Simulation summary

1. Pt<sub>3</sub>PdNi<sub>4</sub> (space group P4mm): r2SCAN ΔE<sub>f</sub> -0.08 eV atom⁻¹